Simulation summary

crystal, symmetry, system, method, remark, common logarithm of the equilibrium S-to-host atom ratio in solid solution at 100 °C, common logarithm of the equilibrium S-to-host atom ratio in solid solution at 400 °C, common logarithm of the equilibrium S-to-host atom ratio in solid solution at 800 °C
molybdenum (Mo), No. 229, "sulfur in an interstitial position (S_{i}), at 1 bar S2, assuming no compound formation", r2SCAN, not checked against measurements, -50.6, -30.2, -20.7
scandium trialuminide (Al3Sc), No. 221, "sulfur in an interstitial position (S_{i}), P_H2S = P_H2 = 1 bar, solid solution only, compounds not considered", r2SCAN, not checked against measurements, -32.3, -18.7, -12.2